SrLaAgTeSe2 (No. 63); r2SCAN+rVV10; calculated minimum vertical band gap in the presence of SOC: 1.57 eV
Ba2CaSnTe4 (No. 10); r2SCAN+rVV10; calculated minimum vertical band gap in the presence of SOC: 1.86 eV
CaBiO3 (No. 15); DFT (r2SCAN); calculated minimum vertical band gap in the presence of SOC: 1.41 eV
CsLaSn2Br8 (No. 2); r2SCAN+rVV10; calculated minimum vertical band gap in the presence of SOC: 3.22 eV
HgO2 (No. 12); r2SCAN+rVV10; calculated minimum vertical band gap in the presence of SOC: 1.54 eV
cubic perovskite ThTaN3; DFT (r2SCAN); calculated minimum vertical band gap in the presence of SOC: 0.13 eV
KSr2IO6 (No. 14); DFT (r2SCAN); calculated minimum vertical band gap in the presence of SOC: 3.73 eV
CaCuScTe3 (No. 12); r2SCAN+rVV10; calculated minimum vertical band gap in the presence of SOC: 0.42 eV
Ba2SnS4 (No. 11); r2SCAN+rVV10; calculated minimum vertical band gap in the presence of SOC: 2.54 eV
TaF5 (No. 12); r2SCAN+rVV10; calculated minimum vertical band gap in the presence of SOC: 6.28 eV
Ag8GeTe6 (Pmn21); r2SCAN+rVV10; calculated minimum vertical band gap in the presence of SOC: 0.28 eV [lab value: Ag8GeTe6 (F-43m): optical gap 0.43 eV (293 K, absorption edge)]
Ag2HgOCl2 (No. 36); DFT (r2SCAN); calculated minimum vertical band gap in the presence of SOC: 1.31 eV
BaMg2Sb2 (No. 62); r2SCAN+rVV10; calculated minimum vertical band gap in the presence of SOC: 0.91 eV
C8H6O4S2W (No. 2); r2SCAN+rVV10; calculated minimum vertical band gap in the presence of SOC: 1.97 eV
C9H21Bi (Pc); r2SCAN+rVV10; calculated minimum vertical band gap in the presence of SOC: 3.78 eV
Rb3AuI2 (No. 71); r2SCAN+rVV10; calculated minimum vertical band gap in the presence of SOC: 3.64 eV
Cs2KI3 (No. 164); r2SCAN+rVV10; calculated minimum vertical band gap in the presence of SOC: 4.10 eV
C8H6F3IO6S (No. 2); r2SCAN+rVV10; calculated minimum vertical band gap in the presence of SOC: 3.54 eV
HfIrCuSn (No. 216); DFT (r2SCAN); calculated minimum vertical band gap in the presence of SOC: 0.93 eV
NaAcTiO4 (No. 129); DFT (r2SCAN); calculated minimum vertical band gap in the presence of SOC: 3.03 eV
KSbTeO6 (P312); DFT (r2SCAN); calculated minimum vertical band gap in the presence of SOC: 3.68 eV
Ra3PbO4 (No. 12); DFT (r2SCAN); calculated minimum vertical band gap in the presence of SOC: 2.89 eV
SrPb2CdCl8 (No. 10); r2SCAN+rVV10; calculated minimum vertical band gap in the presence of SOC: 3.20 eV
CsNaPtCl6 (No. 149); r2SCAN+rVV10; calculated minimum vertical band gap in the presence of SOC: 2.37 eV
Sr2SnSe3 (No. 15); r2SCAN+rVV10; calculated minimum vertical band gap in the presence of SOC: 1.84 eV
K2PbSeS (P21/m); r2SCAN+rVV10; calculated minimum vertical band gap in the presence of SOC: 1.50 eV
LaBiO2Br2 (No. 99); r2SCAN+rVV10; calculated minimum vertical band gap in the presence of SOC: 2.38 eV
K2PbCeBr8 (P2/m); r2SCAN+rVV10; calculated minimum vertical band gap in the presence of SOC: 0.39 eV
Ba4OI6 (No. 186); r2SCAN+rVV10; calculated minimum vertical band gap in the presence of SOC: 4.22 eV
Mg2IrH7 (No. 166); DFT (r2SCAN); calculated minimum vertical band gap in the presence of SOC: 4.56 eV
Rb3In2I5 (No. 12); r2SCAN+rVV10; calculated minimum vertical band gap in the presence of SOC: 2.60 eV
KTlCdGeTe4 (No. 23); r2SCAN+rVV10; calculated minimum vertical band gap in the presence of SOC: 1.07 eV